Computed values

* interstitial carbon impurity at the [1-10]-axis Σ9 (221) symmetric tilt boundary in NiAl (CsCl prototype), solute coverage of 1.35 nm⁻²: PBEsol (remark: not checked against measurements; a lower structure may exist) segregation energy at the most favourable site relative to the corresponding bulk NiAl site, negative if bound -1.06 eV